According to r2SCAN, a (221)-oriented surface of Fe-Co-Ni compound FeCoNi$_2$ (P4/mmm) has a surface energy γ of 2.6 J m⁻².

According to r2SCAN, the (105) surface of C11b NbSi2 (I4/mmm) has a surface energy γ of 1.9 J m⁻².

According to r2SCAN, the (109) surface of Zr5Zn4 (I4/mmm) has a surface energy γ of 1.8 J m⁻².

According to r2SCAN, the (101) surface of Ta5W4B2 (Cmmm) has a surface energy γ of 3.3 J m⁻².